compound; space group; functional; volume-normalized absorption cross section of a small nanosphere in water (400–700 nm) [μm²/μm³]; volume-normalized absorption cross section of a small nanosphere in water (700–1350 nm) [μm²/μm³]
TiCuZn2; No. 216; r2SCAN; 17; 6.1
La2Pd5Ge; No. 107; r2SCAN; 16; 4.6
La2YMg5; I4/mmm; r2SCAN; 20; 5.3
Hf4CN; No. 109; r2SCAN; 18; 7.5
Y2Ni2Pt; No. 71; r2SCAN; 15; 5.9
Sc3PdCu2In3; P-62m; r2SCAN; 17; 5.1
Zr4NiSi; No. 97; r2SCAN; 17; 4.1
Cu5Au2Zn4; C2/m; r2SCAN; 24; 1.0
Mg2Pd2Sn; No. 71; r2SCAN; 20; 6.1
SrAgGa3; Cmcm; r2SCAN; 17; 5.1
HfNb2In; No. 44; r2SCAN; 13; 3.9
MgTaRhIr; No. 216; r2SCAN; 11; 7.0
AgAu3Zn2; No. 65; r2SCAN; 21; 1.2
CaPdGa; No. 57; r2SCAN; 25; 4.8
Ca2Pd2ZnAl; No. 72; r2SCAN; 37; 2.9
AgAuIn2; No. 38; r2SCAN; 8.6; 2.1
Y6Ge2TeSe3; No. 12; r2SCAN+rVV10; 16; 11
Pd5AlSn; No. 123; r2SCAN; 20; 4.1
ScPt6Sn; P4/mmm; r2SCAN; 9.7; 2.7
La2RhCuZn4; Amm2; r2SCAN; 16; 5.6
YRh2Ga2; P4/nmm; r2SCAN; 19; 5.0
LaMg3Rh; No. 11; r2SCAN; 20; 4.4
Sc4HfAl5; No. 123; r2SCAN; 17; 6.3
Ca2Au7Ge; P-4m2; r2SCAN; 27; 4.3
Mg3Ag3Au2; No. 47; r2SCAN; 17; 1.5
La2Pt7Al12; P-6; r2SCAN; 16; 5.3
ZrPdGa2; No. 62; r2SCAN; 11; 3.6
Pd5Ge; Cmmm; r2SCAN; 17; 3.8
Sr3As; R-3m; r2SCAN+rVV10; 27; 17
ZrCu4Si2; No. 136; r2SCAN; 15; 6.1
Lu2CoGa8; No. 123; r2SCAN; 10; 3.9
Sc2Nb2C3; C2/m; r2SCAN; 15; 8.5